* bilayer of α-In2Se3 (fourfold side down) on α-In2Se3 (fourfold side up) midway between AcBbA BcCaB and AcBbA CaAbC stacking, vertical pressure Pz = 8 GPa, site labels in bottom-up order, uppercase anions: r²SCAN+rVV10 (remark: not checked against measurements; a layer's own planes slip at some shifts, so it may keep its form only by symmetry; the stacking is a saddle in r2SCAN+rVV10 once the layers' own planes may shear) energy (enthalpy) relative to AcBbA BcCaB stacking 98.20 meV per unit cell, interlayer distance between facing atomic planes 2.558 Å